Computed values

radium zinc scandium oxide RaZn₇Sc₁₆O₃₂ (space group P-43m, No. 215), compare: mixture; RPBE; V_0 (RPBE) 12.98 Å³/atom; RPBE enthalpy of formation ΔH_f at 0 K -2.767 eV per atom
ordered TiFe₂Sn₀.₅Si₀.₅ (space group P4/mmm, No. 123), compare: mixture; RPBE; V_0 (RPBE) 12.92 Å³/atom; RPBE enthalpy of formation ΔH_f at 0 K -0.381 eV per atom; largest atomic magnetic moment calculated with the RPBE functional 0.00 μB